Computed values

rhombohedral CrMo2O6V [R3]; PBEsol; compression modulus 280 GPa